HSEsol predicts that Y5RuAl4 (space group P4/mmm) (on the lattice of Sc5RuAl4) has a D(E) averaged from about 0.2 eV below to about 0.2 eV above E_F of 0.221 states/eV per atom. r²SCAN predicts that BaSrPtGa (space group R3m) (remark: doubtful) has a phonon resistivity ρ_ph perpendicular to c at T = 300 K of 53.68 μΩ cm and an electron-phonon coupling parameter of 0.544. HSE06 gives TaNb5Co2 (space group I4/mmm) a volume per atom of 15.9 Å^3/atom. r2SCAN+rVV10 gives K2CoF2Br2 (space group #12) a magnetization M of 0.43 μ_B/atom. HSE06 gives IrNiCuAl (space group #216) a formation energy per atom of -0.45 eV atom⁻¹. HSE06 predicts that potassium aurate (space group #63) has a calculated band gap of 3.23 eV. PET-OMAD-S (machine-learned potential) gives YRh2Sn (space group #139) ([110], [001] shear strain component = +1.5%) (remark: without LO-TO splitting) a highest-frequency Γ mode without LO–TO splitting of 209 cm⁻¹. HISS predicts that Rb2In2PbSn (space group P4mm) has a min. optical phonon freq. at Γ (imag. as negative) of 19.22 cm⁻¹. LDA gives HgSc2Se4 (space group #111) a volume per atom of 27.2 Å^3/atom. PBEsol+D3(BJ) gives CsK4F5 (space group #12) a formation energy per atom of -3.05 eV atom⁻¹. PET-OMat-S (machine-learned potential) gives DyIrSi3 (space group I4mm) (+2% uniaxial strain along [100]) a volume per atom of 17.3 Å^3/atom. MACE-MPA-0 (machine-learned potential) predicts that CaVZnF6 (space group #149) has a volume per atom of 13.9 Å^3/atom. LDA (VWN) gives CsRbKP (space group #216) a calculated band gap of 0.79 eV. N12 predicts that In3Ga2As5 (space group R3m) (-1.5% biaxial strain in the (0001) plane) has a volume per atom of 25.3 Å^3/atom. r²SCAN predicts that TaW3 (space group #71) (-1% biaxial strain parallel to (001)) (remark: without LO-TO splitting) has a highest-frequency Γ mode without LO–TO splitting of 225 cm⁻¹. r²SCAN gives Mg2YAs2 (space group #164) a bulk modulus B of 71 GPa.